Computed values

Q: What does GGA-PBEsol give for Li3Sb [Fm-3m] (remark: without LO-TO splitting)?
A: The highest-frequency Γ mode without LO–TO splitting is 344 cm-1.